Computed values

* Gd₂Pd₆Si in R3̄m: r2SCAN imaginary part of the interband dielectric function at 3 eV 13, imaginary part of the interband dielectric function at 5 eV 7.2
* SrCu4In2 in I4/mcm: r2SCAN imaginary part of the interband dielectric function at 3 eV 11, imaginary part of the interband dielectric function at 5 eV 4.8
* In₂PdSiSr in I4mm: r2SCAN imaginary part of the interband dielectric function at 0.5 eV 19, imaginary part of the interband dielectric function at 0.75 eV 10, imaginary part of the interband dielectric function at 1 eV 8.0, imaginary part of the interband dielectric function at 1.25 eV 11, imaginary part of the interband dielectric function at 1.5 eV 16, imaginary part of the interband dielectric function at 2 eV 26
* CS₃Y₄ in Cmmm: r2SCAN imaginary part of the interband dielectric function at 0.5 eV 56, imaginary part of the interband dielectric function at 0.75 eV 14, imaginary part of the interband dielectric function at 1 eV 6.2, imaginary part of the interband dielectric function at 1.25 eV 7.0, imaginary part of the interband dielectric function at 1.5 eV 5.3, imaginary part of the interband dielectric function at 2 eV 2.7